Computed values

Within DFT-PBEsol, a 4-atom Au nanocluster on β-Si3N4(10-10) whose surface holds 4.5 NH2 and 4.5 NH per nm² (unreacted with the surface) (remark: the same calculation in r2SCAN+rVV10 missed its lab check; may include a change of the surface itself) is found to have a ΔE(upright or heaped − flat-lying) of 0.23 eV.

The recoil ejection of F from the surface of initially clean α-Al2O3(0001) after substitution of O by 2 F (0.7 nm⁻²) (kick along the outward normal to the F atom, which has 3 F-Al bonds to the surface and lies 2.33 Å below the highest atom, 1.37 nm² cell at 0 K, one trajectory after a recoil of 14.97 eV) was studied in r2SCAN molecular dynamics, where its magnetic moment from the spin density inside the F's atomic spheres at a simulation time of 43.19 fs equals 0.00 Bohr magnetons and its magnetic moment from the spin density inside the F's atomic spheres at a simulation time of 52.34 fs equals 0.26 Bohr magnetons.

Within rev-vdW-DF2 on r2SCAN+rVV10 geometries, Cd single atom + 2 V_Se2 (adjacent columns) in free-standing 1H-WSe2 monolayer (remark: the same calculation in r2SCAN+rVV10 missed its lab check) is found to have a binding energy at the most stable site, relative to the free atom (positive = bound) of 0.34 eV, an energy at the penetration transition state, referenced to the free atom of 0.47 eV, a ΔE at the most stable site, relative to an adatom on the defect-free sheet of -0.18 eV and an energy relative to an adatom on the pristine sheet at the transition state for passing through of 0.63 eV.

An O atom (bonded to 1 In and 2 Ga; 2.81 Å from the defect) at an O vacancy (charge 0; the missing O was bonded to 2 Ga and 1 Zn; nearest metals Zn at 1.6 Å, Ga at 1.7 Å, Ga at 2.3 Å, Ga at 2.8 Å and Zn at 3.7 Å) in amorphous In-Ga-Zn oxide (In:Ga:Zn = 1:2:1) was studied in LAK on r2SCAN geometries (remark: such values missed their lab check; a learned potential made the glass), where its oxygen-17 quadrupolar coupling C_Q equals 5.83 MHz.